According to PBEsol on r2SCAN+rVV10 geometries, Sc/Nb-substituted SrHfO₃ in the perovskite structure (1 Hf-site Sc and 1 Hf-site Nb per 8 f.u.) (lowest-energy config. found, stress = 0, SG P-1, pseudocubic a ≤ b ≤ c) (remark: not checked against measurements) has a mean Born effective charge of Nb along a of 6.90 e, a mean Born effective charge of Nb along b of 7.03 e, a mean Born effective charge of Nb along c of 7.16 e, a mean Born effective charge of Sc along a of 4.72 e, a mean Born effective charge of Sc along b of 4.47 e and a mean Born effective charge of Sc along c of 4.54 e.